tin-alloyed rutile TiO2 containing 2 Sn in place of Ti per 8 formula units, disorder modeled by one unstressed quasirandom cell, P1 space group, ideal rutile frame with b ≥ a by DFT-PBEsol (remark: not checked against measurements; functionals disagree on how polar it is; undoped rutile TiO2 comes out much too soft; includes local shifts around the defects) -> mean polar displacement of Ti along a 0.010 Å, mean polar displacement of Ti along b 0.067 Å, mean polar displacement of Ti along c 0.010 Å
SrTiO3 perovskite, (111) film at +1% biaxial strain, space group Cc, pseudocubic axes a ≤ b ≤ c by r2SCAN+rVV10 (remark: not checked against measurements; functionals disagree on how polar it is; omits the quantum motion that keeps real SrTiO3 non-polar) -> mean polar displacement of Ti along a 0.065 Å, mean polar displacement of Ti along b 0.051 Å, mean polar displacement of Ti along c 0.055 Å
perovskite BaTiO3, (001) film at +1% biaxial strain, space group Amm2, pseudocubic axes a ≤ b by r2SCAN+rVV10 (remark: not checked against measurements) -> mean polar displacement of Ti along a 0.138 Å, mean polar displacement of Ti along b 0.138 Å, mean polar displacement of Ti along c 0.000 Å
anatase-phase TiO2 with 1 Ti replaced by Sc and 1 O replaced by F in a cell of 16 formula units, most stable configuration found, fully relaxed cell, orthorhombic Pmm2, parent anatase axes with a ≤ b by DFT (LDA) (remark: not checked against measurements; includes local shifts around the defects) -> mean polar displacement of Ti along a 0.000 Å, mean polar displacement of Ti along b 0.000 Å, mean polar displacement of Ti along c 0.011 Å, ionic polarization from formal charges 1.5 μC/cm²
a (001) superlattice of rutile TiO2 and ZrO2, 3 and 3 cation planes in turn, stress-free, space group Amm2, the ideal rutile cell's axes a ≤ b by DFT-PBEsol (remark: not checked against measurements; undoped rutile TiO2 comes out much too soft) -> mean polar displacement of Ti along a 0.086 Å, mean polar displacement of Ti along b 0.086 Å, mean polar displacement of Ti along c 0.000 Å
Sc-substituted anatase TiO2 with 2 Sc on the Ti sublattice and 1 vacancy on the O sublattice per 16 f.u., stress-free Pm cell, most stable ordering found, in the frame of the ideal anatase cell with a ≤ b by r2SCAN+rVV10 (remark: not checked against measurements; includes local shifts around the defects) -> mean polar displacement of Ti along a 0.000 Å, mean polar displacement of Ti along b 0.004 Å, mean polar displacement of Ti along c 0.002 Å, ionic polarization from formal charges 0.5 μC/cm²
anatase-phase TiO2 with 1 Ti replaced by Nd and 1 O replaced by F in a cell of 8 formula units, configuration: lowest energy found, stress: zero, space group: Cm, axes: ideal anatase with a ≤ b by DFT (LDA) (remark: not checked against measurements; includes local shifts around the defects) -> mean polar displacement of Ti along a 0.029 Å, mean polar displacement of Ti along b 0.000 Å, mean polar displacement of Ti along c 0.066 Å
perovskite SrTiO3:Zn,La (1 Zn_Ti + 2 La_Sr per 8 f.u.), most favorable arrangement found, cell and ions relaxed, space group P1, referred to pseudo-cubic axes a ≤ b ≤ c by DFT (LDA) (remark: not checked against measurements; omits the quantum motion that keeps real SrTiO3 non-polar; includes local shifts around the defects) -> mean polar displacement of Ti along a 0.029 Å, mean polar displacement of Ti along b 0.020 Å, mean polar displacement of Ti along c 0.038 Å
anatase-phase TiO2 in which 1 Y and 1 Ta replace Ti atoms in a cell of 16 formula units, most stable configuration found, fully relaxed cell, P1 symmetry, ideal anatase axes with a ≤ b by DFT-PBEsol (remark: not checked against measurements; includes local shifts around the defects) -> mean polar displacement of Ti along a 0.012 Å, mean polar displacement of Ti along b 0.008 Å, mean polar displacement of Ti along c 0.003 Å
Dy-substituted anatase TiO2 with 2 Dy on the Ti sublattice and 1 vacancy on the O sublattice per 16 f.u., most stable configuration found, fully relaxed cell, P1 symmetry, ideal anatase axes with a ≤ b by r2SCAN+rVV10 (remark: not checked against measurements; the anatase cell is probably only metastable; functionals disagree on whether it's polar; includes local shifts around the defects) -> mean polar displacement of Ti along a 0.007 Å, mean polar displacement of Ti along b 0.009 Å, mean polar displacement of Ti along c 0.012 Å
BaTiO3 (perovskite, 8 f.u.) with 1 Mg-for-Ti and 2 Ta-for-Ti substitutions, lowest-energy configuration found, zero stress, space group Cm, pseudocubic axes with a ≤ b ≤ c by DFT (LDA) (remark: not checked against measurements; includes local shifts around the defects) -> mean polar displacement of Ti along a 0.072 Å, mean polar displacement of Ti along b 0.072 Å, mean polar displacement of Ti along c 0.054 Å
rutile TiO2 codoped with 1 Al_Ti and 1 Ta_Ti per 8 f.u., most stable candidate in the search, (101) layer of P1 symmetry locked in plane to the MoO2 lattice, rutile prototype axes by DFT (LDA) (remark: not checked against measurements; for one orientation of the dopants; undoped rutile TiO2 comes out much too soft; includes local shifts around the defects) -> mean polar displacement of Ti along a 0.034 Å, mean polar displacement of Ti along b 0.000 Å, mean polar displacement of Ti along c 0.019 Å, ionic polarization from formal charges 4.6 μC/cm²